First-principles data

Within rVV10, Pb at the Sb position (Pb_Sb) (site 2 of 3) in ScSb3Se3Te3 (Cm) (on 1 of 9 sublattice sites) (remark: doubtful) is found to have a total spin magnetic moment of the cell of 0.318 μ_B and a largest single-site spin moment (m_max) of 0.030 μ_B. S at the O position (S_O) in K2H2MnOF5 (P21/m) (on 1 of 4 sublattice sites) was studied in mBEEF (remark: not the ground state), where its total spin magnetic moment of the cell equals 16 μ_B and its largest single-site spin moment (m_max) equals 3.737 μ_B. Ge at the Nb position (Ge_Nb) in ScNbO4 (scandium niobate) (Pnc2) (on 1 of 8 sublattice sites) was studied in DFT-r2SCAN, where its total spin magnetic moment of the cell equals 1 μ_B and its largest single-site spin moment (m_max) equals 0.255 μ_B. Within r²SCAN+D3(BJ)-ATM, a neutral Li monovacancy (V_Li) in Rb2LiAlH6 (P-3m1) (60 atoms per supercell) is found to have a total spin magnetic moment of the cell of 1 μ_B and a largest single-site spin moment (m_max) of 0.061 μ_B. Within DFT-PBEsol, Bi at the Hg position (Bi_Hg) (next to 1 S and 3 Se) in Cd4Hg2S5Se (P3m1) (on 1 of 6 sublattice sites) (remark: doubtful: the moment doesn't fit the electron count, so bands are partly filled on this k-mesh) is found to have a total spin magnetic moment of the cell of 0.519 μ_B and a largest single-site spin moment (m_max) of 0.026 μ_B. N substituting for O (next to 4 Gd) in Gd6MoO12 (R-3) (8.33% N) was studied in AM05+U, where its total spin magnetic moment of the cell equals 43 μ_B and its largest single-site spin moment (m_max) equals 6.885 μ_B. A neutral Li interstitial in LaY3O6 (R3) (30-atom cell) was studied in DFT-PBEsol, where its total spin magnetic moment of the cell equals 1 μ_B and its largest single-site spin moment (m_max) equals 0.082 μ_B. A neutral Cl monovacancy (V_Cl) in Cs2UO2Cl4 (cesium uranyl chloride) (C2/m) (36 atoms per supercell) was studied in PBEsol+U, where its total spin magnetic moment of the cell equals 1 μ_B and its largest single-site spin moment (m_max) equals 0.691 μ_B.